Computed values

| formula | space group | case | theory | remark | result |
|---|---|---|---|---|---|
| Au2SnSb2 | R-3m | +3% biaxial strain in the (0001) plane | DFT-LDA | - | computed band gap 0.00 eV |
| Cu13Co2 | C2/m | - | HSE06 hybrid DFT | - | magnetization M 0.26 μ_B/atom |
| Cs2Cu2HfSe4 | C222 | - | HSE06 hybrid DFT | - | computed smallest valence-to-conduction band gap at the same k-point 3.109 eV |
| MnFe2B4 | Immm | - | MACE-MPA-0 (machine-learned potential) | - | lowest optical phonon frequency at Γ (imaginary shown as negative) 192.3 1/cm |
| LaCuGe | P63/mmc | - | r²SCAN-L | doubtful: it includes the strain energy of another functional's geometry | formation energy -0.72 eV per atom |
| BaFePtP2 | F222 | -4.5% uniaxial strain along [110], other dimensions held | PBEsol+DMFT | - | maximum dynamically screened moment of a d shell in the paramagnetic state 0.679 μ_B; largest instantaneous d-shell magnetic moment 1.839 μ_B; quasi-particle mass in units of the bare band mass 1.557 |
| Y2SnTe4 | Cm | at 1 GPa | HSE06 hybrid DFT | - | electron band mass 0.34 m₀ |
| RbKNaCuF6 | F-43m | - | LAK | - | formation energy -2.74 eV per atom |
| CaFe3O4 | Pm-3m | spins 120° order | r2SCAN meta-GGA | - | DOS near EF (about ±0.2 eV) 0.473 states/eV per atom; maximum site-projected spin moment 3.481 μ_B; relative energy ΔE (FM start = 0) 103.5 meV per Fe atom |
| RuNiAl | P3m1 | - | DFT-LDA | - | cell volume per atom 12.6 Å3/atom |
| Fe3Ni7 | C2/m | +1.5% biaxial strain in the (001) plane | MEAM (force field) | - | cell volume per atom 11.5 Å3/atom |
| NiPt3Te4 | Fmmm | - | r2SCAN meta-GGA | - | cell volume per atom 25.8 Å3/atom |
| potassium trisulfide | Cmc21 | +0.8% uniaxial strain along [100] | DFT (PBEsol) | - | static dielectric constant ε0 7.7 |
| manganese(II) bromide | C2/m | - | rVV10 | - | magnetization M 0.00 μ_B/atom |
| HgZn3Se4 | P-4m2 | - | Stillinger-Weber (force field) | - | cell volume per atom 24.0 Å3/atom |
| Cr3Pt13 | Amm2 | - | HSE06 hybrid DFT | not the ground state | DOS near EF (about ±0.4 eV) 0.646 states/eV per atom; spin polarization around the Fermi energy 30.16 %; maximum site-projected spin moment 3.352 μ_B |